{"compound": "m-HfO₂", "system": "La–C complex (LaHf–CO), 4-fold Hf-coordinated O site, mean distance 2.20 Å, total magnetic moment 1 μB for q = -2 and 0 μB for q = -3, metastable configuration for q = -3", "method": "hybrid DFT (HSE06)", "remark": "the pair isn't bound at some charges; the host also self-traps holes; such barriers missed their lab check, and real ones can be far lower", "classical hole trapping barrier from configuration-coordinate potential energy curves, defect charge -3 before capture [eV]": 2.49, "Marcus barrier height for hole trapping at the defect with charge -3 [eV]": 2.40}
{"compound": "AlN", "system": "H–B complex (Hᵢ–B_Al), total spin moment of 1 μB in the 0 charge state and 0 μB in the -1 charge state, with a metastable structure in the -1 charge state", "method": "DFT (r2SCAN)", "remark": "one charge is never the lowest (negative U); from an extrapolated curve; such barriers missed their lab check, and real ones can be far lower", "classical hole trapping barrier from configuration-coordinate potential energy curves, defect charge -1 before capture [eV]": 2.23}
{"compound": "m-ZrO₂", "system": "substitutional Sr impurity at the Zr site (SrZr), total spin moment of 2 μB in the +2 charge state and 1 μB in the +1 charge state, with a metastable structure in the +1 charge state", "method": "hybrid DFT (HSE06)", "remark": "the same atoms are lower as another defect; the host also self-traps holes; from an extrapolated curve; such barriers missed their lab check, and real ones can be far lower", "classical hole trapping barrier from configuration-coordinate potential energy curves, defect charge +1 before capture [eV]": 0.13, "Marcus barrier height for hole trapping at the defect with charge +1 [eV]": 0.15}
{"compound": "4H-SiC", "system": "O–H complex (Oᵢ–Hᵢ), total spin moment of 1 μB in the 0 charge state and 0 μB in the -1 charge state, with a metastable structure in the 0 charge state", "method": "hybrid DFT (HSE06)", "remark": "one charge is never the lowest (negative U); such barriers missed their lab check, and real ones can be far lower", "classical electron-capture energy barrier from the crossing of the configuration-coordinate curves, initial charge 0 [eV]": 0.84, "Eb (Marcus), electron capture, q = 0 [eV]": 1.37, "Marcus barrier height for hole trapping at the defect with charge -1 [eV]": 0.01}
{"compound": "cubic Y₂O₃", "system": "substitutional Bi impurity at the Y site (BiY), 6-fold O-coordinated Y site, mean distance 2.28 Å, total magnetic moment 1 μB for q = -1 and 0 μB for q = -2, metastable configuration for q = -2", "method": "hybrid DFT (HSE06)", "remark": "one charge is never the lowest (negative U); such barriers missed their lab check, and real ones can be far lower", "classical electron-capture energy barrier from the crossing of the configuration-coordinate curves, initial charge -1 [eV]": 0.01, "Eb (Marcus), electron capture, q = -1 [eV]": 0.01}
{"compound": "GaN", "system": "N–As complex (Nᵢ–As_N), net spin moment: 1 μB for charge 0, 0 μB for charge -1", "method": "hybrid DFT (HSE06)", "remark": "the pair isn't bound at some charges; such barriers missed their lab check, and real ones can be far lower", "classical electron-capture energy barrier from the crossing of the configuration-coordinate curves, initial charge 0 [eV]": 0.00, "Eb (Marcus), electron capture, q = 0 [eV]": 0.01, "Marcus barrier height for hole trapping at the defect with charge -1 [eV]": 2.24}
{"compound": "bixbyite In₂O₃", "system": "H–Mo complex (Hᵢ–Mo_In), In site surrounded by 6 O atoms averaging 2.19 Å away, m_tot(q = +3) = 1 μB, m_tot(q = +2) = 2 μB", "method": "HISS", "remark": "the pair isn't bound at some charges; the host also self-traps holes; from an extrapolated curve; such barriers missed their lab check, and real ones can be far lower", "classical hole trapping barrier from configuration-coordinate potential energy curves, defect charge +2 before capture [eV]": 0.30}
{"compound": "ZrHfO₄", "space_group": "Pc, No. 7", "system": "vacancy–La complex (VO–LaZr), O site, 1 Hf + 2 Zr neighbours at a mean 2.11 Å, net moment 1 μB at charge 0 and 0 μB at charge -1", "method": "DFT (r2SCAN)", "remark": "such barriers missed their lab check, and real ones can be far lower", "classical electron-capture energy barrier from the crossing of the configuration-coordinate curves, initial charge 0 [eV]": 0.00, "Eb (Marcus), electron capture, q = 0 [eV]": 0.00}